| compound | space group | case | theory | result |
|---|---|---|---|---|
| Sn2TaS4Se2 | - | Cl replacing S (ClS) (next to 3 Sn) in a sheet, 1/12 substitution | DFT (PBEsol) | substitution energy -0.6 eV |
| ordered CdS0.75Te0.25 | Cm | (010) facet, film thickness 6.4 Å | HSE06 hybrid DFT | electron affinity 3.6 eV |